Computed values

formula	space group	system	functional	remark	result
hexagonal Co₃Ge₂SiTi₃	P-6	+2% biaxial strain parallel to (0001)	PET-MAD-S 1.6 (machine-learned potential)	-	volume 13.5 Å³ per atom
Sc3InN4	Pmmm	+1.5% shear strain between [100] and [010]	WC	-	calculated band gap 0.65 eV
tetragonal CCrNb	P4/nmm	-	MACE-MPA-0 (machine-learned potential)	-	volume 11.8 Å³ per atom
BiSbSe3	R3m	-	PBE+D3(BJ)	-	lowest optical phonon at the zone centre (negative if imaginary) 48.67 cm⁻¹
trigonal SSe₂Zn₃	P-3m1	-	DFT-r2SCAN	-	density 5.970 g/cm³; mean distance to the nearest neighbour 2.603 Å; lattice constant a 3.695 Å; lattice constant c 9.084 Å; mean distance from the Zn site to its 6 nearest neighbours 2.616 Å
Cl₂InTe₂Y	-	ultrathin sheet, biaxially strained in plane by +2.4%	DFT-PBE	doubtful	electron affinity 3.98 eV
orthorhombic MoSe₄W	Pmn2₁	-	PBE+D3(BJ)	-	volume 20.3 Å³ per atom
trigonal C₃CrTa₂	P-3m1	-	WC	doubtful: it includes the strain energy of another functional's geometry	formation energy -0.39 eV per atom